With r2SCAN+rVV10, we obtain for HfReS<sub>2</sub>Se<sub>2</sub> (P3m1) a calculated band-gap energy of 0.00 eV.
With DFT-PBEsol, we obtain for In<sub>2</sub>Ga<sub>2</sub>P<sub>3</sub>As (R3m) a mean atomic volume of 23.3 Å3/atom.